Simulation summary

Calculations on the (11-2) surface plane of Au1 O3 Sr2 (space group C2/m) with DFT-r2SCAN yield an ionisation energy of 4.45 eV.
With DFT-r2SCAN, we obtain for the (114) surface of Cd3GeAs2S2 (space group P-4m2) an ionisation energy of 5.42 eV.
With DFT-r2SCAN, we obtain for the (0001) surface plane of Li2 Mg1 O2 (space group P-3m1) an ionisation energy of 3.64 eV.
Calculations on the (11-20) surface plane of Ba1 O6 Si1 Te1 (space group P312) with r2SCAN+rVV10 yield an ionisation energy of 6.66 eV.
Calculations on the (0001) surface plane of C1 I2 Sc2 (space group P-3c1) with r2SCAN+rVV10 yield an ionisation energy of 4.88 eV.
Calculations on the (0001) surface plane of Br6 Co1 Zr7 (space group R-3) with DFT-r2SCAN yield an ionisation energy of 4.08 eV.
Calculations on the (102) surface plane of Al2 As4 Ge1 Zn1 (space group I-42m) with DFT-r2SCAN yield an ionisation energy of 5.36 eV.
With DFT-r2SCAN, we obtain for the (11-20) surface plane of hexagonal zinc telluride (space group P6_3mc) an ionisation energy of 5.44 eV. Experimentally, ZnTe (phase not stated) has an ionisation energy of 5.76 eV (photothreshold).
With DFT-r2SCAN, we obtain for the (20-1) surface plane of Ga2 O9 Y4 (space group P2_1/c) an ionisation energy of 5.51 eV.
Calculations on the (010) surface of SmF3 (space group Pnma) with DFT-r2SCAN (remark: 4f levels left out) yield an ionisation energy of 9.31 eV.
Calculations on the (100) surface plane of C2 Pb1 Si1 (space group Pna2_1) with DFT-r2SCAN yield an ionisation energy of 4.72 eV.
With DFT-r2SCAN, we obtain for the (001) surface plane of calcium strontium orthosilicate (SrCaSiO4) (space group P2_1/c) an ionisation energy of 4.98 eV.
Calculations on the (101) surface plane of Al3 Mg1 N5 Sn1 (space group C222_1) with DFT-r2SCAN yield an ionisation energy of 5.13 eV.
Calculations on the (011) surface plane of Sc2 Se2 Te1 (space group Immm) with DFT-r2SCAN yield an ionisation energy of 5.77 eV.
With DFT-r2SCAN, we obtain for the (110) surface plane of Mg1 O5 Sn2 (space group Cmcm) an ionisation energy of 7.03 eV.
With DFT-r2SCAN, we obtain for the (40-1) surface plane of O4 V5 (space group C2/m) an ionisation energy of 2.89 eV.
Calculations on the (10-10) surface plane of wurtzite gallium arsenide (space group P6_3mc) with r2SCAN+rVV10 yield an ionisation energy of 5.09 eV. As measured, GaAs (phase not stated) has an ionisation energy of 5.47 eV (photothreshold).
With r2SCAN+D4, we obtain for the (0001) surface plane of Al1 Te3 (space group P-3m1) an ionisation energy of 4.46 eV.
With DFT-r2SCAN, we obtain for the (0001) surface plane of Nb3 Se6 Y1 (space group P6_322) an ionisation energy of 2.18 eV.
Calculations on the (210) surface of AlThF7 (space group P212121) with DFT-r2SCAN yield an ionisation energy of 9.88 eV.
With DFT-r2SCAN, we obtain for the (001) surface plane of B4 C1 N3 Rb1 (space group Cmcm) an ionisation energy of 1.47 eV.
With DFT-r2SCAN, we obtain for the (111) surface of orthorhombic WO2 (space group Pnma) an ionisation energy of 5.21 eV.
With r2SCAN+U, we obtain for the (110) surface of Mn2Si(P2O7)2 (space group C2/c) an ionisation energy of 7.20 eV.
Calculations on the (201) surface plane of B1 Co2 O5 Sc1 (space group Pbam) with DFT-r2SCAN yield an ionisation energy of 4.50 eV.
With DFT-r2SCAN, we obtain for the (01-15) surface of NaLaTi2O6 (space group R32) an ionisation energy of 6.44 eV.
Calculations on the (11-20) surface plane of Ba1 K1 O6 Pd1 Ta1 (space group R3m) with r2SCAN+rVV10 yield an ionisation energy of 6.05 eV.
With r2SCAN+U+rVV10, we obtain for the (010) surface of Cu(NO3)2 (space group Pmc21) an ionisation energy of 7.81 eV.
Calculations on the (001) surface of alpha-VO(SO4) (space group P4/n) with DFT-r2SCAN yield an ionisation energy of 6.23 eV.
Calculations on the (0001) surface plane of Li3 Sb2 Y1 (space group P-3m1) with r2SCAN+rVV10 yield an ionisation energy of 3.17 eV.
Calculations on the (11-1) surface of FeTaO4 (space group P2/c) with DFT-r2SCAN yield an ionisation energy of 7.05 eV.
Calculations on the (01-12) surface plane of B2 N4 Nd1 Y1 (space group R32) with DFT-r2SCAN (remark: 4f levels left out) yield an ionisation energy of 3.18 eV.
Calculations on the (0001) surface plane of In1 Nb3 O6 (space group P-62m) with DFT-r2SCAN yield an ionisation energy of 5.16 eV.